Hf4FeIr3 (I4/mmm)
functional: r2SCAN
cell parameter a: 4.619 Å
c-axis length: 12.82 Å

La2NBi (P4/nmm, No. 129), (100) face, 9.5 Å thick film
functional: r2SCAN+SOC
remark: doubtful: it includes the strain energy of another functional's geometry
specific surface energy: 0.83 J m-2

Sc3HfC2Sb2 (P3m1)
functional: r2SCAN+SOC
density of states within about 0.4 eV of the Fermi energy: 0.431 states/eV per atom

Mg2CdY3Au2Ag (Amm2, No. 38)
functional: r2SCAN
density ρ: 7.547 g/cm^3
mean NN distance: 2.889 Å
cell parameter a: 4.015 Å
b lattice parameter: 13.24 Å
c-axis length: 7.694 Å
mean nearest-neighbour (NN) distance of magnesium for a coordination number of 12: 3.191 Å

V5Mn6Ge (Cmmm, No. 65)
functional: PBEsol
heat of formation: -0.34 eV per atom

Y2TeSe (P4mm)
functional: PBEsol
density of states within about 0.4 eV of the Fermi energy: 0.511 states/eV per atom

Hf6CoP2 (P31m), Mo substituting for Hf (14-fold site), 1 in 18
functional: PBEsol
density of states within about 0.4 eV of the Fermi energy: 0.689 states/eV per atom

Cd2Zn4S2Te3Se (C2, No. 5)
functional: LDA
density of states within about 0.4 eV of the Fermi energy: 0.041 states/eV per atom

K2H6CoP2O8 (C2/m, No. 12), N-for-O substitution (N_O) (2-fold site), substituted fraction x = 1/16
functional: HSE06
substitution energy E_sub: 3.93 eV

Zr3Ir2RhAl3 (P31m, No. 157), neutral Ir vacancy (V_Ir), 27-atom supercell, referenced to the pure elements
functional: r2SCAN+SOC
remark: doubtful: it includes the strain energy of another functional's geometry
E_form: 2.89 eV

Pt3O4 (Pm-3n)
functional: HSE03
theoretical bandgap: 0.00 eV

Bi4Si3O12 (bismuth orthosilicate) (I-43d, No. 220), Zn-for-Bi substitution (Zn_Bi), substituted fraction x = 1/8
functional: HSE06
remark: doubtful: it includes the strain energy of another functional's geometry
substitution energy E_sub: 2.59 eV

ordered Ba0.5Sr0.5Te (P4/mmm, No. 123), (110) face, 17.0 Å thick film
functional: MACE-MPA-0 (machine-learned potential)
specific surface energy: 0.25 J m-2

Ca2RhN2 (I4/mmm, No. 139), (001) face, 12.2 Å thick film
functional: HSE06
density of states within about 0.2 eV of the Fermi energy: 0.533 states/eV per atom

Zr3W3N4 (C2, No. 5), (100) face, 7.8 Å thick film
functional: r2SCAN+SOC
remark: doubtful: it includes the strain energy of another functional's geometry
specific surface energy: 2.03 J m-2

MoIr2 (I4_1/amd, No. 141), (101) face, 7.6 Å thick film
functional: rev-vdW-DF2
density of states within about 0.2 eV of the Fermi energy: 1.091 states/eV per atom